Calculated properties

- Ca3 Mn2 O7 [Cmcm], biaxial ε_∥ = -1.2%, (001) plane: PBEsol net moment 0.5 μB per atom
- M'-dysprosium tantalate, biaxial ε_∥ = +2%, (010) plane: revTPSS net moment 0.8 μB per atom
- bcc iron [Im3̄m]: AM05 net moment 2.2 μB per atom [expt.: saturation moment per atom = 2.2 μB (bcc)]
- B2 Co1 Fe3 [Fmm2], uniaxially strained by +2.4% along [010]: PBE+rVV10L net moment 1.1 μB per atom
- Cu2 Mg1 O4 [Fd3̄m]: PBE net moment 0.6 μB per atom
- As1 Co3 O7 [R3m]: PBE+U net moment 0.0 μB per atom
- H12 N6 Ni1 O4 [C2/m]: r2SCAN+rVV10 net moment 0.1 μB per atom
- Co1 Nb2 Ru1 [P4/mmm]: optB86b-vdW (remark: not the ground state) net moment 0.4 μB per atom
- Mn2PBr [R-3m]: r2SCAN (remark: not the ground state) net moment 1.6 μB per atom
- Fe2 Ga1 Sb1 [P2₁], biaxial ε_∥ = -2.4%, (001) plane: PBEsol net moment 0.6 μB per atom
- Al1 Bi2 Fe1 O6 [R3], uniaxially strained by -1.2% along [11̄00]: HSE06 (remark: not the ground state) net moment 0.5 μB per atom
- Al5 Cu2 Rh5 Ti2 [P4mm]: PBEsol net moment 0.0 μB per atom
- Nb1 O8 Ti2 V1 [Pmmm]: r2SCAN net moment 0.2 μB per atom
- Fe1 Ni1 [R3̄m]: r2SCAN net moment 1.7 μB per atom [expt.: Fe0.5Ni0.5 (alloy, Fm-3m): saturation moment per atom = 1.56 μB (single crystal, 300 K, disordered, volume magnetization)]
- ScVBr6 [P-31m]: LDA net moment 0.2 μB per atom
- Co1 Mn1 Ni1 S4 [Imma]: PBE net moment 0.3 μB per atom
- Hf1 Se2 Te2 V1, isolated sheet, in the HfTaSe₂Te₂ lattice: PBEsol net moment 0.2 μB per atom
- Ni3 Pt1 [Pm3̄m], in the MnNi₃ lattice: LDA (remark: doubtful) net moment 0.4 μB per atom [expt.: unstrained Ni3 Pt1 (Cu3Au type, Pm-3m): saturation moment per atom = 0.415 μB (0 K, ordered state)]
- Co1 Hf2 Ni1 Si2 [R3m], uniaxially strained by +0.5% along [0001]: PBEsol net moment 0.1 μB per atom
- C2 Sc3 Tl2 V3 [P4̄m2], biaxial ε_∥ = -1%, (110) plane: LDA net moment 0.3 μB per atom
- O4 Ti1 V1 [I4̄m2], uniaxially strained by +0.5% along [001]: PBE+U net moment 0.2 μB per atom
- Bi1 Se4 V1 [P6̄m2]: PBE+D3(BJ) net moment 0.2 μB per atom
- BFO [P4mm], biaxial ε_∥ = +0.8%, (001) plane: LDA+U net moment 0.0 μB per atom [expt.: BiFeO3 (perovskite): saturation moment per atom = 0.01 μB (in a saturating field, 5 K, weak ferromagnetism of canted antiferromagnet, epitaxial film, SQUID magnetometry)]
- Cu1 O2 Zn1 [R3̄m], external pressure of 12 GPa: PBE+U net moment 0.2 μB per atom